According to r²SCAN, IrRbCsF6 (#149) has an Ir magnetic moment of 0.52 μ_B and a F magnetic moment of 0.04 μ_B.
According to r²SCAN, In9Co4Y11 (#65) has a Co magnetic moment of 1.57 μ_B.
At the r²SCAN level, PtCo2 (#139) shows a Co magnetic moment of 2.06 μ_B and a Pt magnetic moment of 0.33 μ_B.
At the r²SCAN level, Cd2NaK3F9 (#164) shows a Cd magnetic moment of 0.13 μ_B.
According to r²SCAN+U, ScCrB2O6 (#148) has a Cr magnetic moment of 2.48 μ_B.
At the r²SCAN level, WMnPd14 (P4/mmm) shows a W magnetic moment of -0.15 μ_B and a Mn magnetic moment of 4.15 μ_B.
At the r²SCAN level, NiFe2Ta (#123) shows a Ta magnetic moment of -0.50 μ_B, a Fe magnetic moment of 2.02 μ_B and a Ni magnetic moment of -0.16 μ_B.
According to r²SCAN+U, VNpSr2O6 (#14) has a Np magnetic moment of 1.89 μ_B and a V magnetic moment of 1.46 μ_B.
At the r²SCAN+U level, Ba2Bi2CuMgF14 (C2/c) shows a Cu magnetic moment of 0.80 μ_B.
At the r²SCAN level, Hf3CrLi4S8 (#166) shows a Cr magnetic moment of 3.36 μ_B and a Hf magnetic moment of -0.03 μ_B.
At the r²SCAN level, Pt3NbTi2 (#74) shows a Nb magnetic moment of -0.06 μ_B.
At the r²SCAN level, SnY3CN (#164) shows a C magnetic moment of 0.18 μ_B.
At the r²SCAN level, Pt6FeMn (#123) shows a Mn magnetic moment of 4.10 μ_B and a Fe magnetic moment of 3.57 μ_B.
According to r²SCAN, In2Y5Ge (#140) has a Ge magnetic moment of -0.04 μ_B.
At the r²SCAN+rVV10 level, RbK3Pd2P2 (Pm) shows a Pd magnetic moment of 0.15 μ_B.
According to r²SCAN, Eu6TeO12 (#148) has a Eu magnetic moment of 5.95 μ_B.
At the r²SCAN level, Ni2CoTi3 (#164) shows a Co magnetic moment of -1.48 μ_B.
At the r²SCAN+U+rVV10 level, MnAg2SrCl6 (#148) shows a Mn magnetic moment of 4.51 μ_B.
At the r²SCAN level, CsPuS2O8 (#2) shows a Pu magnetic moment of 4.46 μ_B.
At the r²SCAN level, RhSrTeO6 (#149) shows a Rh magnetic moment of 0.51 μ_B.
At the r²SCAN+rVV10 level, CrLiK2Se4 (#70) shows a Cr magnetic moment of 1.33 μ_B and a Se magnetic moment of -0.07 μ_B.
According to r²SCAN+U, U4PaO10 (#87) has a Pa magnetic moment of 0.17 μ_B and a U magnetic moment of 1.87 μ_B.
At the r²SCAN level, Mn3Fe3Ge2 (P-6m2) shows a Fe magnetic moment of 2.73 μ_B.
At the r²SCAN+U level, InMnLiF6 (#102) shows a Mn magnetic moment of 4.25 μ_B.
At the r²SCAN level, IrFe5 (#65) shows an Ir magnetic moment of 0.75 μ_B.
According to r²SCAN, HfZrCoRh (F-43m) has a Hf magnetic moment of -0.06 μ_B, a Co magnetic moment of 1.63 μ_B and a Rh magnetic moment of 0.35 μ_B.
According to r²SCAN, Pd9Nb2Y (#123) has a Nb magnetic moment of 0.42 μ_B.
According to r²SCAN+rVV10, CrSnV3Te8 (R3m) has a Cr magnetic moment of 3.18 μ_B, a Sn magnetic moment of 0.03 μ_B and a V magnetic moment of 2.00 μ_B.
According to r²SCAN+U+rVV10, MnNa5I8 (#65) has a Mn magnetic moment of 4.34 μ_B.
According to r²SCAN+U, UCdRbBr6 (#163) has a U magnetic moment of 2.79 μ_B.
According to r²SCAN+rVV10, C16H22N8NiO10 (#2) has a Ni magnetic moment of 1.68 μ_B.
According to r²SCAN+U, CrSrRbO4 (#11) has a Cr magnetic moment of 0.76 μ_B.